DFT results

## Zr5Ge3N [P63/mcm]
r2SCAN meta-GGA results
unscreened plasma energy ħω_pl: 2.6 eV
Fermi velocity vF (rms): 0.34 ×10⁶ m/s
N(EF) for both spins: 0.39 per eV per atom
dimensionless electron–phonon coupling (EPC) strength λ: 0.40
electron–phonon transport coupling constant λtr: 0.42
λtr-weighted median phonon energy: 16 meV

## ScGaO3 [C2/c], p-type transport
HSE06 + spin-orbit coupling results
Seebeck coefficient S at T = 900 K and doping concentration 1e+18 cm⁻³: 757 μV/K
Seebeck coefficient S at T = 900 K and doping concentration 1e+19 cm⁻³: 558 μV/K
Seebeck coefficient S at T = 900 K and doping concentration 1e+20 cm⁻³: 360 μV/K
Seebeck coefficient S at T = 900 K and doping concentration 1e+21 cm⁻³: 162 μV/K